r2SCAN on HSE06 geometries predicts that the Zn_Al defect in wurtzite aluminum nitride (charge +1, spin 1, about Cs symmetry, nucleus: Al with 4 N at 1.87 to 1.91 Å, 1.91 Å from the atom with the most spin, mean of 3 alike) has a quadrupole coupling eQVzz/h of ²⁷Al of 4.16 MHz and a net spin on the atom (in its Voronoi cell) of -0.002 electrons.